Simulation summary

Sb2SeTe2 (Pm, no. 6), 2D sheet, 1 ML by MACE-MPA-0+D3(BJ) (machine-learned potential) => cleavage energy 0.5 J/m^2